{"formula": "O2 on an initially clean (100) surface of TaC", "case": "adsorbed as the whole molecule, 0.78 per square nanometre", "xc": "rev-vdW-DF2", "remark": "at best metastable, as a reacted form is lower in r2SCAN+rVV10", "shortest O_ads–Ta_surf bond distance [Å]": 2.02}